Simulation summary

Within GGA-PBE, a sheet of Sc₆Se₃Te₂S₄ (remark: doubtful: it includes the strain energy of another functional's geometry) is found to have an enthalpy of mixing from the two-dimensional end members Sc₂SeTe₂ and Sc₂SeS₂ of the same structure type of 31.87 meV atom⁻¹.